DFT results

DFT (r2SCAN) predicts that Ce<sub>2</sub>Li<sub>3</sub>PaS<sub>6</sub> (space group C2/m) has an average Bader charge of Li of 0.91 e, an average Bader charge of Ce of 1.77 e, an average Bader charge of Pa of 2.12 e and an average Bader charge of S of -1.40 e.
r2SCAN+U gives Li2FeO3 (space group C2/m) an average Bader charge of Li of 0.90 e, an average Bader charge of Fe of 1.93 e and an average Bader charge of O of -1.24 e.
DFT (r2SCAN) gives Al<sub>4</sub>CaZn<sub>2</sub> (space group Cmmm) an average Bader charge of Ca of 1.38 e, an average Bader charge of Zn of -1.23 e and an average Bader charge of Al of 0.27 e.
r2SCAN+U gives CaFe<sub>2</sub>O<sub>5</sub>Sr (space group Pna2<sub>1</sub>) an average Bader charge of Sr of 1.60 e, an average Bader charge of Ca of 1.59 e, an average Bader charge of Fe of 1.81 e and an average Bader charge of O of -1.36 e.
r2SCAN+rVV10 gives bismuth trisulfide (Bi<sub>2</sub>S<sub>3</sub>) (space group C2/m) an average Bader charge of Bi of 1.37 e and an average Bader charge of S of -0.91 e.
DFT (r2SCAN) predicts that Au<sub>3</sub>GaInSb (space group P2<sub>1</sub>/m) has an average Bader charge of Au of -0.66 e, an average Bader charge of In of 0.78 e, an average Bader charge of Ga of 0.70 e and an average Bader charge of Sb of 0.48 e.
DFT (r2SCAN) gives GaPd<sub>6</sub>SiSr<sub>2</sub> (space group C2/m) an average Bader charge of Sr of 1.44 e, an average Bader charge of Pd of -0.66 e, an average Bader charge of Ga of 0.31 e and an average Bader charge of Si of 0.78 e.
DFT (r2SCAN) predicts that Zr4ZnGeC2 (space group P-6m2) has an average Bader charge of Zr of 1.65 e, an average Bader charge of Zn of -1.07 e, an average Bader charge of Ge of -1.16 e and an average Bader charge of C of -2.19 e.
r2SCAN+U predicts that Co<sub>2</sub>HO<sub>6</sub>Te (space group P1) has an average Bader charge of Co of 1.49 e, an average Bader charge of H of 0.63 e, an average Bader charge of Te of 3.38 e and an average Bader charge of O of -1.16 e.
DFT (r2SCAN) predicts that Co<sub>2</sub>IrSb<sub>6</sub> (space group P-31m) has an average Bader charge of Co of -0.34 e, an average Bader charge of Ir of -0.90 e and an average Bader charge of Sb of 0.26 e.
r2SCAN+rVV10 gives AsBiHg (space group Cmcm) an average Bader charge of Hg of -0.06 e, an average Bader charge of Bi of 0.59 e and an average Bader charge of As of -0.53 e.
DFT (r2SCAN) gives Ir<sub>3</sub>La<sub>3</sub>Sb<sub>4</sub> (space group I-43d) an average Bader charge of La of 1.54 e, an average Bader charge of Ir of -1.26 e and an average Bader charge of Sb of -0.21 e.